Simulation summary

r2SCAN meta-GGA run on ZrCoSi (Pnma), neutral Co vacancy, Co-rich finished: formation energy = 1.86 eV
HSE06 hybrid DFT run on monoclinic La3O3Sb (C2/m), Zr atom occupying a La lattice site, 4i position, fractional coordinates 0.13, 0, 0.9 finished: transition level above valence band (-2/-3) = 1.05 eV, transition level below conduction band (-2/-3) = 0.25 eV
DD-RSH-CAM run on monoclinic AgInSeTe (Cc), Se-site vacancy finished: transition level above valence band (+2/0) = 0.34 eV, transition level below conduction band (+2/0) = 0.88 eV, transition level above valence band (0/-1) = 1.16 eV, transition level below conduction band (0/-1) = 0.06 eV
HSE06 hybrid DFT run on diamond cubic Si (Fd-3m), Te on Si's site next to interstitial H finished: binding energy (positive if they attract) (Te_Si(+2) + H_i(-1) → Te_Si–H_i(+1)) = 1.99 eV
r2SCAN meta-GGA run on hexagonal Mn2Zr (P63/mmc) finished: nearest neighbours (Mn–Mn) = 2.56 Å, nearest neighbours (Zr–Mn) = 3.03 Å
r2SCAN with HSE06 band edges run on ferroelectric orthorhombic O2Zr, H atom occupying an O lattice site, Wyckoff site 4a, x = 0.13, y = 0.43, z = 0.36 (remark: further charges may be stable) finished: unpaired electrons (charge +1) = 0.00, unpaired electrons (charge 0) = 1, unpaired electrons (charge -1) = 0.00
HSE06 hybrid DFT run on wurtzite GaN, F interstitial neighboring an O atom occupying a N lattice site (remark: F_i can rearrange into a lower defect) finished: binding energy (positive if they attract) (O_N(+1) + F_i(-1) → O_N–F_i(0)) = 0.99 eV
r2SCAN with HSE06 band edges run on monoclinic RhSSn (P21/c), Rh-site vacancy (remark: further charges may be stable) finished: emission width at 300 K (electron capture at charge +1) = 0.18 eV